Simulation summary

NiRhZnZr (I4̄m2, No. 119) by r2SCAN meta-GGA -> DOS at EF 0.34 per eV per atom
ZrTi3 (Pmmn) by r2SCAN meta-GGA -> DOS at EF 0.94 per eV per atom
Cl₃CoF₄ (P1̄, No. 2) by r²SCAN+U+rVV10 -> DOS at EF 0.19 per eV per atom
OSiZr₃ (Cmcm, No. 63) by r2SCAN meta-GGA -> DOS at EF 0.32 per eV per atom
Eu(OH)₂·H₂O (P2₁/m, No. 11) by r2SCAN meta-GGA -> DOS at EF 0.11 per eV per atom
Al₅Hf₆Nb (Cmmm, No. 65) by r2SCAN meta-GGA -> DOS at EF 0.61 per eV per atom
Nb₂Ta (Cmmm, No. 65) by r2SCAN meta-GGA -> DOS at EF 1.34 per eV per atom
BiMg₂S (R3̄m, No. 166) by r2SCAN meta-GGA -> DOS at EF 0.22 per eV per atom
Ag₅Cl₁₂Mn₂ (C2/m, No. 12) by r²SCAN+U -> DOS at EF 0.42 per eV per atom
MnRh₂Se₂Te₂ (C2/m, No. 12) by r2SCAN meta-GGA -> DOS at EF 0.070 per eV per atom
Cu₂MgSc₃ (P4/mmm, No. 123) by r2SCAN meta-GGA -> DOS at EF 0.61 per eV per atom
Ge₅Sr₃ (Fdd2, No. 43) by r2SCAN meta-GGA -> DOS at EF 0.19 per eV per atom
trinickel silicide (I4/mmm, No. 139) by r2SCAN meta-GGA -> DOS at EF 1.03 per eV per atom
Co₃IrP₄Y₂ (P4̄m2, No. 115) by r2SCAN meta-GGA -> DOS at EF 0.29 per eV per atom
Ba3Sb2O7 (I4/mmm) by r2SCAN meta-GGA -> DOS at EF 0.14 per eV per atom
InMgSi (P2₁/m, No. 11) by r2SCAN meta-GGA -> DOS at EF 0.26 per eV per atom
Ag₃Au₆Pd₂ (C2/m, No. 12) by r2SCAN meta-GGA -> DOS at EF 0.31 per eV per atom
Br₂F₂Fe (Cmmm, No. 65) by r²SCAN+U+rVV10 -> DOS at EF 0.12 per eV per atom
Mo2As3 (C2/m) by r2SCAN meta-GGA -> DOS at EF 0.36 per eV per atom
CaAu5Zn2 (Immm) by r2SCAN meta-GGA -> DOS at EF 0.32 per eV per atom
D023 HfAl3 (I4/mmm) by r2SCAN meta-GGA -> DOS at EF 0.27 per eV per atom
InMg₃Pt₁₂ (P4/mmm, No. 123) by r2SCAN meta-GGA -> DOS at EF 0.86 per eV per atom
Ti3O (Cmmm) by r2SCAN meta-GGA -> DOS at EF 0.51 per eV per atom
BaP₂Pd₄ (Cmmm, No. 65) by r2SCAN meta-GGA -> DOS at EF 0.62 per eV per atom